First-principles data

HgIInTe (space group P3m1), -0.8% biaxial strain in the (0001) plane / HSE06+D3 / computed minimum vertical band gap 1.564 eV / harmonic mean of the directional hole effective masses 0.367 m_e / strain energy 0.230 meV per atom / average in-plane stress (σxx + σyy)/2 (tensile > 0) -0.394 GPa
Fe7Pt (space group Pmmm) / r2SCAN / polycrystalline longitudinal elastic wave velocity vl 5.458 km s⁻¹ / polycrystalline shear wave velocity 2.791 km s⁻¹ / θD from the mean sound velocity 402.6 K
C5H5BO4 (space group P21/c) / GW (G₀W₀@r2SCAN) / computed electronic band gap 5.33 eV
FeHf2NiO6 (space group R3) / SevenNet-0 (machine-learned potential) / elastic modulus C44 22.01 GPa / Voigt-Reuss-Hill Poisson ratio ν_VRH 0.393 / polycrystalline longitudinal elastic wave velocity vl 4.530 km s⁻¹ / polycrystalline shear wave velocity 1.901 km s⁻¹ / θD from the mean sound velocity 280.6 K
Al4Fe5Mn (space group P4/mmm) / PBEsol (remark: doubtful) / formation energy -0.29 eV atom⁻¹
CdP2Sn chalcopyrite, -1.5% biaxial strain in the (001) plane / r2SCAN / strain energy 3.261 meV per atom / average in-plane stress (σxx + σyy)/2 (tensile > 0) -1.323 GPa
Ru, -0.75% uniaxial strain along [11-20] / PBEsol / density of states N(E) averaged over approximately EF ± 0.2 eV 0.789 states/eV per atom / average vF 6.616 10⁵ m/s / strain energy 1.434 meV per atom / uniaxial tensile stress (negative in compression) -4.250 GPa
Pd3SSe4Te (space group P3m1), +0.5% biaxial strain in the (0001) plane / HSE06+D3(BJ) / density of states N(E) averaged over approximately EF ± 0.2 eV 0.313 states/eV per atom
Ge8S3Se4Te (space group P4/mmm) / TM / R at 589 nm 67.69 % / refractive index at a wavelength of 589 nm 5.031 / optical constant k at λ = 589 nm 5.089 / refractive index at a wavelength of 193 nm 1.292 / optical constant k at λ = 193 nm 1.634
Bi2P2Ti3Zr (space group P-6m2), at 5 GPa / HSE06 / average volume per atom 18.5 Å^3/atom
C2SiTi (space group R3m), R3m order with 12% unlike pairs / PBEsol / average volume per atom 11.6 Å^3/atom
FeMnCo2Pt8 (space group P-31m) / MACE-MPA-0 (machine-learned potential) / incompressibility 233 GPa
Zr2Al3 (space group Fdd2), -3% biaxial strain in the (001) plane / EAM (force field) / strain energy 9.331 meV per atom / average in-plane stress (σxx + σyy)/2 (tensile > 0) -2.477 GPa
SeSnZn (space group R3m) / LDA (remark: doubtful: it includes the strain energy of another functional's geometry) / formation energy 0.32 eV atom⁻¹
O2SnV (space group R-3m) / PBEsol / net magnetization 0.46 μ_B/atom
Cr3Fe5 (space group Cmmm) / PBEsol (remark: doubtful) / lattice parameter along the a axis 6.946 angstrom / lattice parameter b 6.958 angstrom / lattice constant c 3.469 angstrom / density 8.621 g/cm^3 / mean distance to the closest neighbouring atom 2.440 angstrom / shortest Cr–neighbor distance in the first coordination shell 2.429 angstrom